DFT results

Q: What does r2SCAN molecular dynamics give for one impact of a neutral 25 eV Ar atom on Si(100)-(2×1), with one H on each dimer atom, after adding 5.1 HF per nm² (incident along the normal, on a line that passes 1.55 Å from F 0.4 Å above the top and 1.44 Å from Si 0.5 Å below the top, slab at 0 K, depths below the host's highest atom, negative above it) (remark: one trajectory, not a mean)?
A: The kinetic energy of the slab (at 32.3 fs) is 3.77 eV, the kinetic energy of the slab (at 39.9 fs) is 4.97 eV, the kinetic energy of the slab (at 93.1 fs) is 8.94 eV, the kinetic energy of the slab (at 201.8 fs) is 7.67 eV, the kinetic energy of the slab (at 327.3 fs) is 8.89 eV and the kinetic energy of the slab (at 423.6 fs) is 9.15 eV.